Calculated properties

r²SCAN with HSE06 band edges run on Rh in contact with InP(001) (remark: this method failed a lab check: a barrier's change between two contacts on one III–V crystal; this method failed a lab check: a barrier's change between two nitrides or other such compounds on Si or Ge) finished: Ec − EF at the interface = 0.49 eV, EF − Ev at the interface = 0.84 eV [experiment: Rh on InP: Schottky barrier for holes 0.31 eV ((100) face, p-type, in air)]
r²SCAN+rVV10 with HSE06 band edges run on film of Cu3Au(100) on BaO(100) (remark: this method failed a lab check: a barrier's change between two metals on one substrate) finished: Ec − EF at the interface = 0.46 eV, EF − Ev at the interface = 2.77 eV
r²SCAN+rVV10 with HSE06 band edges run on film of ScPt3(100) on ZnGa2O4(100) (remark: this method failed a lab check: a barrier's change between two metals on one substrate) finished: Ec − EF at the interface = 1.37 eV, EF − Ev at the interface = 3.05 eV
r²SCAN+rVV10 with HSE06 band edges run on film of Mg(0001) on AuI(001) (remark: this method failed a lab check: a barrier's change between two metals on one substrate) finished: Ec − EF at the interface = 0.96 eV, EF − Ev at the interface = 1.14 eV
r²SCAN with HSE06 band edges run on LaCu2 in contact with ZnO(10-10) (remark: this method failed its lab check) finished: Ec − EF at the interface = -0.44 eV, EF − Ev at the interface = 2.94 eV
r²SCAN+rVV10 with HSE06 band edges run on film of ScAl3(111) on MoSe2(0001) (remark: this method failed a lab check: a barrier's change between two metals on one substrate) finished: Ec − EF at the interface = 0.50 eV, EF − Ev at the interface = 0.90 eV
r²SCAN+rVV10 with HSE06 band edges run on Pb(001) on C(111) (diamond structure) finished: Ec − EF at the interface = 3.86 eV
r²SCAN+rVV10 with HSE06 band edges run on film of TaN(11-20) [P-62m] on Ba3In2O6(001) (remark: this method failed a lab check: a barrier's change between two metals on one substrate) finished: Ec − EF at the interface = -0.25 eV, EF − Ev at the interface = 2.37 eV
r²SCAN with HSE06 band edges run on HfGe2 on 6H-SiC(000-1) (remark: this method failed its lab check) finished: Ec − EF at the interface = 1.21 eV, EF − Ev at the interface = 1.70 eV
r²SCAN with HSE06 band edges run on Ag3Sb in contact with AlGaN2(0001) (remark: this method failed its lab check) finished: Ec − EF at the interface = 1.35 eV, EF − Ev at the interface = 2.84 eV
r²SCAN+rVV10 with HSE06 band edges run on film of Mo2B(001) on La2TiO5(100) (remark: this method failed a lab check: a barrier's change between two metals on one substrate) finished: Ec − EF at the interface = 1.20 eV, EF − Ev at the interface = 3.89 eV
r²SCAN with HSE06 band edges run on HfAl3 in contact with InGaP2(001) (remark: this method failed its lab check) finished: Ec − EF at the interface = 0.77 eV, EF − Ev at the interface = 0.97 eV
r²SCAN with HSE06 band edges run on HfAl3 in contact with 3C-SiC(001) (remark: this method failed its lab check) finished: Ec − EF at the interface = 0.48 eV, EF − Ev at the interface = 1.74 eV
r²SCAN+rVV10 with HSE06 band edges run on Im-3m Nb(111) on P4/nmm LaOF(101) (remark: this method failed a lab check: a barrier's change between two metals on one substrate) finished: Ec − EF at the interface = 2.13 eV, EF − Ev at the interface = 4.26 eV
r²SCAN with HSE06 band edges run on TiB2 on InAs(110) (remark: this method failed a lab check: a barrier's change between two contacts on one III–V crystal; this method failed a lab check: a barrier's change between two nitrides or other such compounds on Si or Ge) finished: Ec − EF at the interface = -0.43 eV, EF − Ev at the interface = 0.68 eV
r²SCAN+rVV10 with HSE06 band edges run on interface between Pt(111) and polar orthorhombic hafnia-structured ZrO2(210) finished: Ec − EF at the interface = 2.76 eV
r²SCAN+rVV10 with HSE06 band edges run on film of TiSi(001) on MnTe(11-20) (remark: this method failed a lab check: a barrier's change between two metals on one substrate) finished: Ec − EF at the interface = 0.76 eV, EF − Ev at the interface = 0.31 eV
r²SCAN with HSE06 band edges run on In on CdZnTe2(110) (remark: this method failed a lab check: a barrier's change between two contacts on one III–V crystal; this method failed a lab check: a barrier's change between two nitrides or other such compounds on Si or Ge) finished: Ec − EF at the interface = 0.49 eV, EF − Ev at the interface = 0.99 eV
r²SCAN+rVV10 with HSE06 band edges run on film of LiGa(111) on ε-GaSe(0001) (remark: this method failed a lab check: a barrier's change between two metals on one substrate) finished: Ec − EF at the interface = 0.10 eV, EF − Ev at the interface = 1.68 eV
r²SCAN with HSE06 band edges run on Nb3In in contact with α-Ga2O3(11-20) (remark: this method failed its lab check) finished: Ec − EF at the interface = 0.51 eV, EF − Ev at the interface = 4.11 eV
hybrid DFT (HSE06) run on Si substituting for Ga at the Pt(001)/GaAs(001) interface, impurity sheet density 1.56×10¹⁴ cm⁻² (remark: a lone dopant may differ; an idealized interface; the same calculation in r2SCAN failed its lab check on Si and Ge) finished: n-type SBH = 0.78 eV, ΦBp = 0.57 eV
r²SCAN+rVV10 with HSE06 band edges run on film of YSi(001) on Sc2O3(110) (remark: this method failed a lab check: a barrier's change between two metals on one substrate) finished: Ec − EF at the interface = 1.40 eV, EF − Ev at the interface = 4.28 eV
r²SCAN with HSE06 band edges run on Yb in contact with ZnSe(110) (remark: this method failed a lab check: a barrier's change between two contacts on one III–V crystal; this method failed a lab check: a barrier's change between two nitrides or other such compounds on Si or Ge) finished: Ec − EF at the interface = 0.30 eV, EF − Ev at the interface = 1.99 eV
r²SCAN with HSE06 band edges run on Ni in contact with 3C-SiC(001) (remark: this method failed its lab check) finished: Ec − EF at the interface = 0.58 eV, EF − Ev at the interface = 1.65 eV [experiment: Ni on SiC (3C): Schottky barrier for electrons 0.56 eV ((100) face, grown on 3C-SiC, I-V); Ni on SiC (4H): Schottky barrier for holes 1.31 eV (1.2e+16 carriers per cm³, 300 K, p-type, I-V)]
r²SCAN+rVV10 with HSE06 band edges run on interface between Zn(0001) and quartz-structured SiO2(0001) finished: Ec − EF at the interface = 2.36 eV
r²SCAN with hybrid band edges run on interface between B0.7La0.3O1.5 and 4H-SiC (remark: a learned potential made the glass; this method failed a lab check: barrier for electrons) finished: conduction-edge offset (barrier for electrons) = 2.195 eV
r²SCAN with HSE06 band edges run on CoSi in contact with ZnSe(110) (remark: this method failed a lab check: a barrier's change between two contacts on one III–V crystal; this method failed a lab check: a barrier's change between two nitrides or other such compounds on Si or Ge) finished: Ec − EF at the interface = 0.97 eV, EF − Ev at the interface = 1.32 eV
r²SCAN with HSE06 band edges run on Zr3In in contact with InGaP2(001) (remark: this method failed its lab check) finished: Ec − EF at the interface = 0.65 eV, EF − Ev at the interface = 1.09 eV
r²SCAN+rVV10 with HSE06 band edges run on interface between Pb(111) and MgWO4(010) finished: Ec − EF at the interface = 0.83 eV
r²SCAN with HSE06 band edges run on ScCo in contact with InP(110) (remark: this method failed its lab check) finished: Ec − EF at the interface = 0.15 eV, EF − Ev at the interface = 1.18 eV
r²SCAN with HSE06 band edges run on Cr in contact with ZnO(10-10) (remark: this method failed its lab check) finished: Ec − EF at the interface = -0.04 eV, EF − Ev at the interface = 2.54 eV
r²SCAN with HSE06 band edges run on TiSi on InAs(001) (remark: this method failed a lab check: a barrier's change between two contacts on one III–V crystal; this method failed a lab check: a barrier's change between two nitrides or other such compounds on Si or Ge) finished: Ec − EF at the interface = -0.30 eV, EF − Ev at the interface = 0.55 eV